First-principles data

| compound | symmetry | case | functional | result |
|---|---|---|---|---|
| VNbO4 | P-4m2, No. 115 | - | TPSS | N(E) within ~0.2 eV of E_F 0.168 states/eV per atom; spin polarization P close to the Fermi level 73.84 %; largest atomic spin magnetic moment 1.749 μ_B |
| LiHfRhSn | F-43m, No. 216 | - | r2SCAN meta-GGA | K_0 140 GPa |
| VSnS2Se2 | Pm | +3% biaxial strain in the (100) plane | rev-vdW-DF2 | longest Se–neighbour distance in the first coordination sphere 2.723 Å; out-of-plane strain ε_⊥ for the (100) orientation -3.377 % |
| ZnAl2B6 | P6/mmm, No. 191 | cell parameters taken from MgAl2B6 | HSE06 hybrid DFT | N(E) within ~0.2 eV of E_F 0.082 states/eV per atom |